Simulation summary

1. CaO$_{3}$ (Aea2, No. 41): r2SCAN+rVV10 ρ 3.08 g/cm³, ΔE vs. competing phases 83 meV atom⁻¹, E$_{coh}$ per atom 4.29 eV/atom
2. Ti$_{4}$Pb$_{6}$Rb$_{6}$Si$_{2}$O$_{21}$ (P$\bar{3}$1m, No. 162): r²SCAN ρ 5.25 g/cm³, ΔE vs. competing phases 2 meV atom⁻¹, E$_{coh}$ per atom 5.18 eV/atom
3. NbLiSeS (R3m, No. 160): r2SCAN+rVV10 ρ 5.19 g/cm³, ΔE vs. competing phases 19 meV atom⁻¹, E$_{coh}$ per atom 4.91 eV/atom
4. CdSiTe$_{3}$ (R$\bar{3}$, No. 148): r2SCAN+rVV10 ρ 5.72 g/cm³, ΔE vs. competing phases 92 meV atom⁻¹, E$_{coh}$ per atom 2.88 eV/atom, density of states at the Fermi energy 0.73 per eV per atom
5. Mo$_{2}$TbCsO$_{8}$ (Pccm, No. 49): r2SCAN+rVV10 ρ 5.37 g/cm³, ΔE vs. competing phases -55 meV atom⁻¹
6. Sn$_{5}$BiSe$_{6}$ (P$\bar{1}$, No. 2): rev-vdW-DF2 ρ 6.48 g/cm³, ΔE vs. competing phases 37 meV atom⁻¹, density of states at the Fermi energy 0.23 per eV per atom
7. Rh$_{6}$MnMg$_{4}$P$_{6}$ (Im$\bar{3}$m, No. 229): r²SCAN ρ 6.31 g/cm³, E$_{coh}$ per atom 4.50 eV/atom, density of states at the Fermi energy 0.317 per eV per atom
8. GdAsO4 (I41/a): r²SCAN ρ 6.80 g/cm³, ΔE vs. competing phases -196 meV atom⁻¹, E$_{coh}$ per atom 5.61 eV/atom
9. ZnPt$_{5}$Hf (P4/mmm, No. 123): r²SCAN ρ 17.84 g/cm³, ΔE vs. competing phases 106 meV atom⁻¹, E$_{coh}$ per atom 5.95 eV/atom, density of states at the Fermi energy 0.69 per eV per atom
10. KMo2O5 (P-1): r2SCANh ρ 5.05 g/cm³, ΔE vs. competing phases 137 meV atom⁻¹
11. AlCuSiTe$_{4}$ (Pc, No. 7): r2SCAN+rVV10 ρ 5.20 g/cm³, ΔE vs. competing phases 21 meV atom⁻¹, E$_{coh}$ per atom 3.49 eV/atom; vs measured: AlCuSiTe4 (tetragonal): density = 4.86 g/cm³ (calculated from X-ray cell)
12. CuAsF$_{6}$ (R$\bar{3}$, No. 148): r²SCAN ρ 4.04 g/cm³, E$_{coh}$ per atom 3.48 eV/atom, density of states at the Fermi energy 0.07 per eV per atom
13. Mg2TlSn2As5 (P-4): r2SCAN+rVV10 ρ 5.15 g/cm³, ΔE vs. competing phases 40 meV atom⁻¹, E$_{coh}$ per atom 3.11 eV/atom
14. OsIr (P4/nmm): r²SCAN ρ 22.49 g/cm³, ΔE vs. competing phases 48 meV atom⁻¹, E$_{coh}$ per atom 7.59 eV/atom, density of states at the Fermi energy 0.75 per eV per atom
15. Ni$_{5}$O$_{8}$ (R$\bar{3}$m, No. 166): r2SCAN+U ρ 5.25 g/cm³, ΔE vs. competing phases 59 meV atom⁻¹
16. Al$_{6}$IrRu$_{2}$Li$_{3}$ (P$\bar{3}$m1, No. 164): r²SCAN ρ 5.93 g/cm³, ΔE vs. competing phases 44 meV atom⁻¹, E$_{coh}$ per atom 4.43 eV/atom, density of states at the Fermi energy 0.36 per eV per atom
17. Rh$_{2}$Mn$_{9}$Te$_{9}$ (P$\bar{3}$, No. 147): r²SCAN ρ 6.60 g/cm³, ΔE vs. competing phases 99 meV atom⁻¹, E$_{coh}$ per atom 3.49 eV/atom, density of states at the Fermi energy 0.24 per eV per atom
18. GaEr (Cmcm, No. 63): r²SCAN ρ 8.60 g/cm³, ΔE vs. competing phases -44 meV atom⁻¹, density of states at the Fermi energy 0.54 per eV per atom
19. Ti$_{16}$Fe$_{12}$Ca$_{3}$LiO$_{48}$ (Cm, No. 8): r2SCAN+U ρ 4.64 g/cm³, ΔE vs. competing phases 38 meV atom⁻¹
20. Os$_{5}$As$_{4}$S$_{6}$ (P2$_{1}$/c, No. 14): r²SCAN ρ 9.77 g/cm³, ΔE vs. competing phases 51 meV atom⁻¹, E$_{coh}$ per atom 5.05 eV/atom
21. HgPd$_{5}$ (C2/m, No. 12): LDA ρ 13.63 g/cm³, ΔE vs. competing phases 19 meV atom⁻¹, density of states at the Fermi energy 1.51 per eV per atom
22. Ba2Bi2O7 (R-3m): r2SCAN+rVV10 ρ 7.40 g/cm³, ΔE vs. competing phases 55 meV atom⁻¹, E$_{coh}$ per atom 4.53 eV/atom, density of states at the Fermi energy 0.10 per eV per atom
23. Zr9W3CuC11 (Amm2), no spin: r²SCAN ρ 8.59 g/cm³, E$_{coh}$ per atom 7.44 eV/atom, density of states at the Fermi energy 0.308 per eV per atom
24. Ti$_{3}$MgO$_{6}$ (R$\bar{3}$, No. 148): r2SCAN+U ρ 4.03 g/cm³, ΔE vs. competing phases 79 meV atom⁻¹
25. Cu$_{3}$Pt (I4$_{1}$32, No. 214): r²SCAN ρ 12.68 g/cm³, ΔE vs. competing phases 81 meV atom⁻¹, E$_{coh}$ per atom 4.42 eV/atom, density of states at the Fermi energy 0.39 per eV per atom
26. Hg$_{7}$ZrMg$_{8}$ (Pmm2, No. 25): r²SCAN ρ 8.50 g/cm³, ΔE vs. competing phases 32 meV atom⁻¹, E$_{coh}$ per atom 1.62 eV/atom, density of states at the Fermi energy 0.33 per eV per atom
27. AgLi$_{2}$Sb (Cmcm, No. 63): r2SCAN+rVV10 ρ 4.95 g/cm³, ΔE vs. competing phases 49 meV atom⁻¹, E$_{coh}$ per atom 2.74 eV/atom
28. Zr$_{7}$Hf$_{8}$BiO$_{32}$ (P1, No. 1): r²SCAN ρ 8.16 g/cm³, ΔE vs. competing phases 18 meV atom⁻¹, E$_{coh}$ per atom 7.42 eV/atom
29. FeGaSi (Pmmm): r2SCAN+rVV10 ρ 6.06 g/cm³, ΔE vs. competing phases 159 meV atom⁻¹, E$_{coh}$ per atom 4.32 eV/atom, density of states at the Fermi energy 0.44 per eV per atom
30. PdPtGa2Al (P3m1): r²SCAN ρ 9.65 g/cm³, ΔE vs. competing phases 32 meV atom⁻¹, E$_{coh}$ per atom 4.53 eV/atom, density of states at the Fermi energy 0.19 per eV per atom
31. PbTlTa$_{2}$Hf$_{4}$B$_{8}$ (Pmm2, No. 25): r²SCAN ρ 12.21 g/cm³, ΔE vs. competing phases 99 meV atom⁻¹, E$_{coh}$ per atom 6.74 eV/atom, density of states at the Fermi energy 0.29 per eV per atom
32. Zr$_{4}$HfSc$_{7}$Ca$_{4}$AsS$_{23}$ (P1, No. 1): r²SCAN ρ 3.21 g/cm³, ΔE vs. competing phases 7 meV atom⁻¹, E$_{coh}$ per atom 5.49 eV/atom